First-principles data

## WP in P-6m2, neutral W vacancy, W-rich environment, 36 atoms per supercell
DFT (PBEsol) results
defect formation enthalpy ΔH<sub>f</sub>: 1.10 eV

## CdHgTe2 in R3m, neutral Hg-on-Te antisite (next to 3 Cd and 1 Hg), 28-atom cell
DFT (PBE) results
avg. 1NN radial relaxation around the defect (+ outward, − inward): 0.052 angstrom
maximum displacement of a host atom from its unrelaxed position: 1.334 angstrom

## SbAs in R3m
DFT-LDA results
remark: doubtful
near-Fermi-level density of states (DOS, window half-width ≈ 0.2 eV): 0.071 states/eV per atom

## Zr2CS MAX phase in P63/mmc, neutral S vacancy, 32-atom cell
DFT (r2SCAN) results
near-Fermi-level density of states (DOS, window half-width ≈ 0.4 eV): 0.250 states/eV per atom

## rock-salt HfN, (001) face, 11.2 Å thick film
WC results
remark: doubtful: it includes the strain energy of another functional's geometry
E<sub>surf</sub>: 1.65 J/m2

## Ca<sub>3</sub>CdO<sub>4</sub> in P4/mmm, (110) face, 4.8 Å thick film
DFT (PBEsol) results
IP: 4.13 eV

## ordered W<sub>0.75</sub>Mo<sub>0.25</sub>S<sub>0.25</sub>Se<sub>1.75</sub> in P3m1, neutral S antisite on the Se site (site 7 of 7), 36-site supercell
PBE+D3(BJ) results
avg. 1NN radial relaxation around the defect (+ outward, − inward): -0.036 angstrom
maximum displacement of a host atom from its unrelaxed position: 0.036 angstrom

## ordered Sn<sub>0.2</sub>Si<sub>0.8</sub> in C2/m
r²SCAN0 results
remark: doubtful
calculated energy gap between occupied and unoccupied states: 1.519 eV

## Li<sub>2</sub>RhPtGa<sub>4</sub> in R-3m, +2% biaxial strain in the (0001) plane ({111} of the parent cubic lattice)
DFT (PBE) results
near-Fermi-level density of states (DOS, window half-width ≈ 0.4 eV): 0.326 states/eV per atom

## InSb in Pmmn, (010) face, 17.5 Å thick film
DFT (PBEsol) results
remark: doubtful: it includes the strain energy of another functional's geometry
E<sub>surf</sub>: 0.44 J/m2

## NiAs2 in C2/c, (001) surface, 13.1 Å film
DFT (PBEsol) results
E<sub>surf</sub>: 1.21 J/m2

## hexagonal GaVC₂ in P6₃mc
hybrid DFT (HSE06) results
calculated E<sub>g</sub>: 0.96 eV

## WO3 in P4/nmm
DFT (PBEsol) results
lattice parameter a: 5.338 angstrom
cell length c: 3.913 angstrom
expt.: a = 5.25, c = 3.915 Å (α (tetragonal), phase stable 720 to 900 C)

## MgH2MoO5 in P-1, neutral O vacancy (site 2 of 5), 36-atom cell, from the pure elements
DFT (PBEsol) results
defect formation enthalpy ΔH<sub>f</sub>: 5.32 eV

## Sc<sub>2</sub>ZnPb in P4/mmm
DFT (PBE) results
near-Fermi-level density of states (DOS, window half-width ≈ 0.2 eV): 0.635 states/eV per atom
Fermi-surface average of v<sub>F</sub>: 3.121 10⁵ m/s

## LiSb in P4/mmm, neutral Sb vacancy, 32-site supercell
DFT (PBEsol) results
remark: doubtful
near-Fermi-level density of states (DOS, window half-width ≈ 0.4 eV): 0.297 states/eV per atom

## TaMo<sub>5</sub> in Cmmm, (010) face, 6.7 Å thick film
PW91 results
remark: doubtful: it includes the strain energy of another functional's geometry
E<sub>surf</sub>: 2.99 J/m2

## ordered Mg<sub>0.25</sub>Cd<sub>0.5</sub>Zn<sub>0.25</sub>O in P3m1, neutral Cd antisite on the Mg site, vs. pure elements, 32 atoms/cell
DFT (PBEsol) results
defect formation enthalpy ΔH<sub>f</sub>: 3.20 eV

## ordered Cd<sub>0.5</sub>Zn<sub>0.5</sub>Te in P3m1
hybrid DFT (HSE06) results
calculated E<sub>g</sub>: 1.70 eV

## Hf<sub>3</sub>Si<sub>3</sub>P<sub>8</sub> in Imm2, neutral P vacancy (site 3 of 4), vs. pure elements, 28 atoms/cell
DFT (PBEsol) results
remark: doubtful: it includes the strain energy of another functional's geometry
defect formation enthalpy ΔH<sub>f</sub>: 0.15 eV

## Cd<sub>2</sub>As<sub>3</sub>I in C2/c, (001) face, 11.7 Å thick film
revPBE results
CBM depth below vacuum: 4.60 eV

## thortveitite-type In<sub>2</sub>Ge<sub>2</sub>O<sub>7</sub> in C2/m, (110) face, 16.0 Å thick film
HSE06@PBE results
calculated minimum direct band gap: 3.348 eV
expt.: bulk In2Ge2O7 (C2/m): band gap 4.43 eV

## ordered K<sub>0.5</sub>Na<sub>0.5</sub>SbO<sub>3</sub> in R3
DFT (PBEsol) results
formation energy from the elements: -1.71 eV atom⁻¹

## WAsBr in P63mc, sheet, 3 layers
optB88-vdW results
remark: doubtful
E<sub>vac</sub> − E<sub>F</sub>: 5.80 eV

## RhCuAl4 in I422, Cd substituting for Al, 1 in 16
DFT (PBE) results
near-Fermi-level density of states (DOS, window half-width ≈ 0.4 eV): 0.423 states/eV per atom

## B2 AlRu in Pm-3m
rSCAN results
near-Fermi-level density of states (DOS, window half-width ≈ 0.4 eV): 0.713 states/eV per atom

## FePd<sub>2</sub>Pt in Fmmm
DFT (PBE) results
density: 13.09 g/cm3
⟨d<sub>NN</sub>⟩: 2.714 angstrom
lattice parameter a: 5.515 angstrom
length of lattice vector b: 7.630 angstrom
cell length c: 11.19 angstrom
average distance between Pd and its 12 nearest neighbours: 2.761 angstrom

## Cu<sub>2</sub>Zn in I4/mmm
WC results
near-Fermi-level density of states (DOS, window half-width ≈ 0.2 eV): 0.297 states/eV per atom

## GaAlN2 in P3m1
HSEsol results
calculated largest gap near E<sub>F</sub>: 4.088 eV
calculated energy gap between occupied and unoccupied states: 4.088 eV

## Ag2CuAl2 in Immm, (001) surface, 6.8 Å film
DFT (PBE) results
⟨d<sub>NN</sub>⟩: 2.665 angstrom
slab thickness between the outermost nuclei: 5.250 angstrom
shortest interatomic contact: 2.625 angstrom

## ordered W<sub>0.5</sub>Mo<sub>0.5</sub>N in P3m1, (11-20) face, 8.7 Å thick film
DFT (PBE) results
E<sub>vac</sub> − E<sub>F</sub>: 3.99 eV

## Co<sub>2</sub>Pd in Immm, Ni incorporated on the Co sublattice, 10% Ni substitution
DFT-LDA results
near-Fermi-level density of states (DOS, window half-width ≈ 0.4 eV): 1.121 states/eV per atom
spin polarisation of the electronic states near the Fermi level: -60.30 %
total magnetization of the cell: 17.48 μ_B
largest atomic spin magnetic moment: 1.702 μ_B